When LaAu2 [P6/mmm, no. 191] (spin polarisation off) is calculated with r2SCAN, the compression modulus is 81 GPa.
When LuPS [P21/m, no. 11] is calculated with r2SCAN, the compression modulus is 89 GPa.
We ran r2SCAN on Sc3B2N4 [Immm, no. 71] and found that its compression modulus is 192 GPa.
We ran r2SCAN on YNiGe2 [Cmcm] and found that its compression modulus is 110 GPa.